Calculations on a silicon-on-hafnium substitution in monoclinic HfO2 (net charge -2 e) with HSE06 yield a dNN(Si–O) of 1.75 angstrom, a spring constant for stretching between silicon and the closest oxygen atom of 8.8 eV/Å², a Si–O distance to the 2nd nearest O atom of 1.76 angstrom, a k_stretch(Si–O) for the 2nd closest O atom to Si of 8.2 eV/Å², a Si–O distance (3rd nearest O atom) of 1.83 angstrom and a Si–O bond-stretching force constant k (3rd closest O atom) of 4.7 eV/Å².

With PBEsol, we obtain for a silicon-on-beryllium substitution in wurtzite BeO [P63mc] (net charge +2 e) a nearest-neighbor Si–O distance (3 O atoms) of 1.64 angstrom and a separation between silicon and its 4th closest neighboring oxygen atom of 1.65 angstrom.